{"compound": "K2NiF4-type Sr2ZrO4", "method": "rVV10", "directional harmonic mean hole mass ⟨1/m_h*⟩⁻¹ [m_e]": 1.473}
{"compound": "Cu1 La1 O1 Se1", "space_group": "P4/nmm, no. 129", "method": "AM05", "directional harmonic mean hole mass ⟨1/m_h*⟩⁻¹ [m_e]": 0.566, "measured": "Cu1 La1 O1 Se1 (P4/nmm): hole mass 1.6 m_e (film, 1.7e+21 carriers per cm³, Mg-doped, degenerate, Drude analysis with Hall data, free-carrier absorption)"}
{"compound": "Ca2 Cd1 F8 Sn1", "space_group": "P4mm, no. 99", "method": "PBE+D3(BJ)", "directional harmonic mean hole mass ⟨1/m_h*⟩⁻¹ [m_e]": 3.247}
{"compound": "Ca1 S3 Se1 Zn3", "space_group": "P3m1, no. 156", "method": "DFT (PBEsol)", "directional harmonic mean hole mass ⟨1/m_h*⟩⁻¹ [m_e]": 0.466}
{"compound": "N8 Si3 Zr3", "space_group": "R3, no. 146", "system": "-4.5% (0001) biaxial strain", "method": "DFT (PBEsol)", "directional harmonic mean hole mass ⟨1/m_h*⟩⁻¹ [m_e]": 2.017, "strain energy [meV/atom]": 56.09, "⟨σ_∥⟩ (tension positive) [GPa]": -18.09}
{"compound": "TiSiO4", "space_group": "F-43m", "method": "WC", "remark": "doubtful", "directional harmonic mean hole mass ⟨1/m_h*⟩⁻¹ [m_e]": 1.650}
{"compound": "In3AlP3As", "space_group": "P3m1", "system": "+1.5% uniaxial strain along [0001]", "method": "GLLB-SC", "directional harmonic mean hole mass ⟨1/m_h*⟩⁻¹ [m_e]": 0.211}
{"compound": "Ge1 Pt2 Si1 Ti2", "space_group": "P-4m2, no. 115", "system": "(001) in-plane biaxial strain of +1.6%, no out-of-plane cell relaxation", "method": "DFT (PBE)", "directional harmonic mean hole mass ⟨1/m_h*⟩⁻¹ [m_e]": 0.682, "strain energy [meV/atom]": 8.905, "⟨σ_∥⟩ (tension positive) [GPa]": 5.092}
{"compound": "Cu2PbO2", "space_group": "C2/c", "system": "-2.25% biaxial strain in the (001) plane", "method": "DFT (PBE)", "remark": "doubtful", "directional harmonic mean hole mass ⟨1/m_h*⟩⁻¹ [m_e]": 1.521}
{"compound": "Sr2SnTiO6", "space_group": "Fm-3m", "system": "at 10 GPa", "method": "DFT (PBE)", "directional harmonic mean hole mass ⟨1/m_h*⟩⁻¹ [m_e]": 1.101}
{"compound": "PbSrSn2O6", "space_group": "I-42m", "method": "DFT (PBE)", "directional harmonic mean hole mass ⟨1/m_h*⟩⁻¹ [m_e]": 1.508}
{"compound": "ordered WS1.5Te0.5", "space_group": "P-3m1, no. 164", "system": "ordered, space group P3m1, 5% unlike pairs", "method": "vdW-DF-cx", "remark": "doubtful: the gap is so narrow that the bands may be inverted", "directional harmonic mean hole mass ⟨1/m_h*⟩⁻¹ [m_e]": 0.683}
{"compound": "Cd1 Mn2 Te4 Zn1", "space_group": "R3m, no. 160", "system": "uniaxial strain ∥ [11-20]: +0.8%", "method": "DFT (PBE)", "remark": "doubtful: the gap is so narrow that the bands may be inverted", "directional harmonic mean hole mass ⟨1/m_h*⟩⁻¹ [m_e]": 0.169}
{"compound": "GaAlAsSb", "space_group": "P3m1", "method": "r2SCAN meta-GGA", "directional harmonic mean hole mass ⟨1/m_h*⟩⁻¹ [m_e]": 0.172}
{"compound": "Cl3 Cs2 I3 Pb2", "space_group": "Pmm2, no. 25", "system": "pressure: 1 GPa", "method": "DFT (PBEsol)", "directional harmonic mean hole mass ⟨1/m_h*⟩⁻¹ [m_e]": 0.235}
{"compound": "ScGe2SbSe5", "space_group": "P3m1", "method": "DFT (PBE)", "directional harmonic mean hole mass ⟨1/m_h*⟩⁻¹ [m_e]": 0.754}
{"compound": "Ga2 N5 Sc2 Y1", "space_group": "Imm2, no. 44", "system": "in the unit cell of YSc2In2N5", "method": "r²SCAN+rVV10+SOC", "directional harmonic mean hole mass ⟨1/m_h*⟩⁻¹ [m_e]": 0.523}
{"compound": "Al1 O6 Sc3", "space_group": "Cm, no. 8", "system": "uniaxial strain ∥ [010]: -1.6%", "method": "DFT (PBE)", "directional harmonic mean hole mass ⟨1/m_h*⟩⁻¹ [m_e]": 2.381, "strain energy [meV/atom]": 2.672, "σ_uniaxial (tensile > 0) [GPa]": -4.427}
{"compound": "S1 Se1 Te1 Zn3", "space_group": "P3m1, no. 156", "system": "(0001) in-plane biaxial strain of +1.5%, no out-of-plane cell relaxation", "method": "DFT (PBE)", "directional harmonic mean hole mass ⟨1/m_h*⟩⁻¹ [m_e]": 0.199, "strain energy [meV/atom]": 3.755, "⟨σ_∥⟩ (tension positive) [GPa]": 1.780}
{"compound": "I2 K1 Tl1", "space_group": "P-3m1, no. 164", "method": "DFT (PBE)", "directional harmonic mean hole mass ⟨1/m_h*⟩⁻¹ [m_e]": 1.227, "isotropic shear modulus μ (Hill approximation) [GPa]": 5.39, "modulus of elasticity (Hill average) [GPa]": 14.12, "c11 [GPa]": 16.81, "c12 [GPa]": 9.70}
{"compound": "Br5 Cl1 Cs2 Pb2", "space_group": "Fmm2, no. 42", "method": "DFT (PBEsol)", "directional harmonic mean hole mass ⟨1/m_h*⟩⁻¹ [m_e]": 0.220}
{"compound": "CdF2", "system": "sheet, +1.6% uniaxial strain along a shortest lattice vector", "method": "DFT (PBE)", "remark": "doubtful", "directional harmonic mean hole mass ⟨1/m_h*⟩⁻¹ [m_e]": 1.980}
{"compound": "ilmenite-type CdTiO3", "method": "DFT-LDA", "remark": "doubtful", "directional harmonic mean hole mass ⟨1/m_h*⟩⁻¹ [m_e]": 1.377}
{"compound": "F4 Mn1 Ni1", "space_group": "Cmmm, no. 65", "system": "-1% (001) biaxial strain", "method": "DFT (PBEsol)", "remark": "doubtful", "directional harmonic mean hole mass ⟨1/m_h*⟩⁻¹ [m_e]": 2.688}